Formula & Case & Theory & Remark & Shortest Cl–Ti distance between the molecule and the surface (Cl in the molecule, Ti in the surface) [Å] & Precursor Mo height relative to the top of the undisturbed layer (highest heavy atom) [Å] & net Bader charge of the adsorbed molecule [e] \\
\hline
clean TiN(100) & MoCl5 adsorbed on a full inhibitor layer of benzenethiol (bound by PhSH → C6H5S* + ½ H2; 2.8 per nm²), less one molecule per cell,, 1.78 nm² of surface per supercell & r2SCAN+rVV10 & the inhibitors move aside, over an unknown barrier & 2.42 & -1.1 & -1.45 \\